Relaxed structures from a DFT study of Cl substituting for Co at the coincidence interface of Si-terminated CoSi2(111) with Ta-terminated WC-type TaN(0001)

They can include metastable forms and reference structures, such as a clean host or a free molecule. Learned potentials proposed many of the starting structures, and made any amorphous part.

A slab (ClCo34N36Si70Ta48), relaxed in r2SCAN with the first 45 atoms held:
189
Lattice="9.3964 3.255 0 -7.5171 6.51 0 0 0 37.41" pbc="T T F"
N -0.974 2.744 13.722
N -3.788 3.32 13.722
N 6.529 3.841 13.749
N 0.934 4.908 13.749
N -1.882 5.469 13.722
N -4.71 6.039 13.749
N -0.03 0.044 13.817
N 4.682 1.687 13.768
N 1.865 2.205 13.768
N 3.722 4.386 13.768
N 2.799 7.108 13.817
N -0.016 7.635 13.817
Ta -1.312 1.146 15.223
Ta 0.571 3.227 15.17
Ta -2.215 3.844 15.227
Ta -5.002 4.412 15.223
Ta 5.255 4.995 15.17
Ta -0.329 5.974 15.223
Ta -3.073 6.565 15.17
Ta 1.574 0.55 15.258
Ta 6.261 2.263 15.258
Ta 3.423 2.759 15.314
Ta 2.434 5.465 15.258
Ta 1.544 8.184 15.473
Si -0.207 0.553 17.38
Si 5.188 3.728 17.352
Si 1.702 3.803 17.352
Si 3.328 7.006 17.38
Si -0.368 7.228 17.38
Si -4.138 7.257 17.352
Si -2.215 3.844 17.686
Co -0.345 2.753 17.779
Co 7.234 2.831 17.846
Co -5.937 5.933 17.846
Co -2.204 6.009 17.779
Co 1.456 6.023 17.846
Co 5.302 6.026 17.779
Co 3.423 2.759 18.279
Si 1.526 1.652 18.813
Si -0.294 4.922 18.784
Si 7.155 4.897 18.784
Si -4.108 4.968 18.784
Si 3.413 4.956 18.813
Si -2.187 8.18 18.813
Si 1.544 8.184 18.778
Cl -4.723 6.018 4.634
Ta 1.503 0.624 6.496
Ta -1.277 1.129 6.509
Ta 6.242 2.218 6.51
Ta 3.427 2.782 6.511
Ta 0.607 3.304 6.506
Ta -2.197 3.829 6.507
Ta 5.304 4.928 6.507
Ta 2.481 5.474 6.51
Ta -0.334 6.013 6.508
Ta -3.104 6.575 6.492
Ta 4.351 7.59 6.494
Ta 1.523 8.177 6.518
N -4.721 6.015 7.944
N -0.027 0.048 7.982
N 4.681 1.678 7.977
N 1.855 2.221 7.977
N -0.965 2.761 7.979
N -3.782 3.297 7.974
N 6.555 3.844 7.982
N 3.734 4.382 7.982
N 0.918 4.93 7.982
N -1.895 5.473 7.974
N 2.793 7.096 7.982
N -0.016 7.645 7.987
Ta 1.544 0.588 9.405
Ta -1.275 1.132 9.413
Ta 6.245 2.216 9.416
Ta 3.422 2.756 9.411
Ta 0.603 3.301 9.409
Ta -2.218 3.847 9.402
Ta -5.035 4.39 9.402
Ta 5.3 4.928 9.409
Ta 2.484 5.471 9.416
Ta -0.333 6.017 9.413
Ta -3.155 6.557 9.398
Ta 1.547 8.186 9.425
N -0.022 0.042 10.879
N 4.677 1.677 10.865
N 1.86 2.212 10.865
N -0.965 2.756 10.858
N -3.785 3.307 10.857
N 6.554 3.842 10.863
N 3.732 4.384 10.867
N 0.92 4.93 10.863
N -1.898 5.474 10.857
N -4.722 6.016 10.857
N 2.794 7.104 10.879
N -0.015 7.644 10.881
Ta 1.541 0.589 12.33
Ta -1.28 1.123 12.322
Ta 6.244 2.214 12.332
Ta 3.423 2.759 12.332
Ta 0.607 3.297 12.305
Ta -2.215 3.845 12.3
Ta -5.038 4.396 12.319
Ta 5.297 4.929 12.305
Ta 2.485 5.475 12.332
Ta -0.325 6.014 12.322
Ta -3.152 6.561 12.303
Ta 1.545 8.184 12.376
Si -0.34 2.75 20.259
Si 7.189 2.765 20.269
Si -5.972 6.009 20.268
Si -2.202 6.017 20.259
Si 1.539 6.019 20.269
Si 5.296 6.025 20.26
Si 3.424 2.761 20.472
Co -4.086 4.936 21.03
Co -0.334 4.922 21.03
Co 7.173 4.935 21.03
Co 1.544 8.186 21.033
Co 1.509 1.656 21.071
Co 3.423 4.971 21.071
Co -2.179 8.166 21.07
Si -0.364 0.579 21.84
Si -2.214 3.845 21.827
Si 1.537 3.848 21.847
Si 5.308 3.85 21.846
Si -4.093 7.094 21.846
Si -0.311 7.082 21.84
Si 3.428 7.131 21.84
Si 1.538 1.68 23.381
Si -4.09 4.934 23.352
Si -0.333 4.931 23.352
Si 3.431 4.939 23.381
Si 7.181 4.934 23.352
Si -2.21 8.181 23.38
Si 1.545 8.188 23.354
Co -0.344 0.59 24.13
Co -2.213 3.848 24.117
Co 5.31 3.842 24.14
Co 1.548 3.855 24.14
Co -4.099 7.101 24.139
Co -0.326 7.095 24.129
Co 3.428 7.114 24.129
Si -0.335 2.764 24.88
Si 3.424 2.762 24.893
Si 7.182 2.755 24.901
Si -5.978 6.022 24.9
Si -2.215 6.016 24.882
Si 1.552 6.019 24.9
Si 5.305 6.017 24.881
Si -0.328 0.599 26.421
Si -2.211 3.847 26.425
Si 5.321 3.836 26.443
Si 1.549 3.863 26.443
Si -4.107 7.095 26.441
Si -0.34 7.101 26.419
Si 3.431 7.097 26.42
Co -0.332 2.761 27.184
Co 3.427 2.762 27.189
Co 7.212 2.751 27.216
Co -5.991 6 27.214
Co -2.212 6.019 27.185
Co 1.543 6.043 27.213
Co 5.304 6.016 27.184
Si 1.557 1.677 27.96
Si -4.082 4.932 27.956
Si -0.334 4.923 27.956
Si 3.424 4.922 27.962
Si 7.18 4.938 27.956
Si -2.216 8.193 27.962
Si 1.549 8.184 27.982
Si -0.328 2.773 29.48
Si 3.428 2.761 29.489
Si 7.229 2.753 29.497
Si -6 5.985 29.495
Si -2.224 6.013 29.48
Si 5.316 6.007 29.48
Si 1.534 6.063 29.498
Co -0.307 4.943 30.249
Co 7.184 4.903 30.25
Co 1.562 1.612 30.254
Co -4.116 4.947 30.25
Co 3.365 4.95 30.254
Co -2.161 8.23 30.256
Si -0.33 0.717 30.912
Si -2.212 3.847 30.889
Si 1.538 3.774 30.887
Si 5.248 3.892 30.891
Si -0.44 7.038 30.912
Si 3.532 7.037 30.908
Si -4.022 7.131 30.89
